{"formula": "Zr2Ru3Si", "sg": "R-3m", "xc": "PBEsol", "formation enthalpy [eV/atom]": -0.61}